DFT results

| crystal | case | method | remark | net unpaired spin on all boron atoms combined [electrons] | net unpaired spin on all oxygen atoms combined [electrons] | net unpaired spin on all phosphorus atoms combined [electrons] | net unpaired spin on all silicon atoms combined [electrons] |
|---|---|---|---|---|---|---|---|
| low quartz (silica) | P_{Si}-B_{Si} pair, charge -1, spin 1/2, about C1 symmetry | hybrid DFT (HSE06) | this charge is never the stable one | 0.00 | 0.47 | 0.51 | 0.01 |